Computed values

formula & symmetry & theory & result \\
\hline
Au2SbO3 & Pmmm, orthorhombic & r2SCAN+rVV10 & average volume per atom 14.7 Å³/atom \\
PtSnO4(CO2) & P2_1, monoclinic & r2SCAN+rVV10 & ρ_calc 6.33 g/cm^3; energy relative to competing phases 79 meV/atom; E_coh 5.08 eV/atom \\